DFT results

We ran PBEsol on a nitrogen dopant on an oxygen site in double perovskite Ba₂NiOsO₆ (1 in 24) and found that its density of states within about 0.4 eV of the Fermi level is 0.475 states/eV per atom, its spin polarisation near the Fermi level is 26.11 %, its net spin moment of the cell is 13.78 μB and its largest spin moment on one atom is 1.590 μB. When a neutral rubidium vacancy defect (14-fold site) in Rb₃As₂ (No. 15) (30-atom cell, As-rich) is calculated with PET-MAD-S 1.6 (machine-learned potential), the formation energy is 0.22 eV. We ran r2SCAN on the LaPd₄Sn₆(0 0 1) surface (No. 121) (15.0 Å film) and found that its surface energy is 0.54 J/m2. We ran r2SCAN+rVV10 on a neutral aluminum antisite on the vanadium site in aluminum orthovanadate (AlVO₄) (No. 30) (24-atom cell) and found that its net spin moment of the cell is 2 μB and its largest spin moment on one atom is 0.522 μB. We ran HSE06 on a (101̄0) slab of LaPtPdIn (about 8 Å thick) and found that its work function is 3.42 eV. When the Ca₂IrZn₆(101̄0) surface (No. 164) (9.6 Å film) is calculated with LDA (remark: doubtful), the density of states within about 0.2 eV of the Fermi level is 0.418 states/eV per atom. We ran r2SCAN-L on the Hf₂Ni₂GaBi(1 0 0) surface (No. 122) (8.5 Å film) and found that its work function is 3.96 eV. When a neutral strontium vacancy defect (site 1 of 2) in Sr₃TaTi₂O₉ (No. 164) (30-atom cell) is calculated with r2SCAN+D3(BJ)-ATM, the density of states within about 0.4 eV of the Fermi level is 0.000 states/eV per atom. We ran PBEsol on a neutral yttrium antisite on the lithium site (site 1 of 2) in Li₂LaYTe₄ (No. 10) (32-atom cell, from the pure elements) and found that its formation energy is -0.71 eV. We ran HSE12s on Zr3SSe3Te2 (P3m1) and found that its density of states within about 0.4 eV of the Fermi level is 0.150 states/eV per atom. We ran rev-vdW-DF2 on Cu2HfSe3 (P21/m) and found that its volume is 21.4 Å³/atom. When Te₄O₆ClF₃ (No. 1) is calculated with SevenNet-0+D3(BJ) (machine-learned potential), the shear modulus (Hill average) is 18.79 GPa, the Young's modulus (Hill average) is 42.95 GPa, the highest zone-centre vibration of the computed cell is 655.5 cm⁻¹ and the Poisson's ratio (Hill average) is 0.143. We ran SOGGA on the AgCu₂Sn₄(101̄1) surface (No. 166) (11.2 Å film) (remark: doubtful: it includes the strain energy of another functional's geometry) and found that its surface energy is 0.77 J/m2. We ran PBEsol on In₃Ga₂N₅ (No. 160) and found that its bulk modulus is 150 GPa. When a (001) slab of Sc₂NiAl₄Si₂ (about 9 Å thick (on the ordered crystal's own axes), with Hf for the outermost Sc) is calculated with TM, the density of states within about 0.2 eV of the Fermi level is 0.477 states/eV per atom. When Pt₃TeSSe₄ (No. 156) is calculated with rVV10, the density of states within about 0.4 eV of the Fermi level is 0.311 states/eV per atom.